Compound	System	Method	Remark	Peak cross-section of the O K-edge absorption (1st of 2 peaks) [Mb]	Peak cross-section of the O K-edge absorption (2nd of 2 peaks) [Mb]
amorphous 2:3:1 indium-gallium-zinc oxide	O atom (neighbours Ga at 1.83 Å (which has 4 O), Zn at 1.92 Å (4 O), In at 2.09 Å (6 O)), defect-free, melt-quenched sample 7, broadened by 1 eV, energy scale aligned to the experimental peak of ZnO	LAK with a full core hole on r²SCAN geometries	not checked against measurements; a learned potential made the glass	0.91	0.94
a-Ga-Zn-O (cation ratio Ga:Zn = 1:1)	O atom (neighbours Ga at 1.91 Å (which has 5 O), Zn at 2.01 Å (5 O), Zn at 2.06 Å (4 O), Zn at 2.07 Å (4 O); 2.72 Å from the defect) at an O vacancy (charge 0; the missing O was bonded to 2 Ga and 1 Zn; nearest metals Ga at 1.5 Å, Ga at 1.6 Å, Zn at 2.3 Å, Zn at 3.3 Å and Ga at 3.6 Å), broadened by 1 eV, energy scale aligned to the experimental peak of ZnO	r²SCAN with a full core hole	not checked against measurements; a learned potential made the glass	1.30	0.77